Simulation summary

compound & space group & case & functional & remark & κ_l,b (300 K, BTE, r2SCAN, mass substitution on one element) [W/mK] & c-axis lattice thermal conductivity at 300 K from the Boltzmann transport equation in r2SCAN with the atomic mass of one element altered [W/mK] \\
\hline
LuBeCrO₄ & Pnma & temperature: 300, mass of: Lu, mass: 52.0 & Boltzmann equation in r²SCAN, with Lu's mass set to 52 & without scattering by spins & 16.30 & 25.89 \\